Simulation summary

crystal	symmetry	system	theory	result
SiGe7	P-4m2	at 6 GPa	hybrid DFT (HSE06)	calculated direct band gap 0.987 eV
Cu2LiNa2FrP2	C2/m	at 4 GPa	hybrid DFT (HSE06)	calculated direct band gap 1.005 eV; median energy of optical transitions 3.854 eV